DFT results

Within MACE-MPA-0 (machine-learned potential), GaPbAg2La4 (R-3m) (+1.2% uniaxial strain along [11-20]) is found to have an E(ε) − E(0) of 0.594 meV per atom and an axial stress under uniaxial loading (tensile positive) of 0.551 GPa.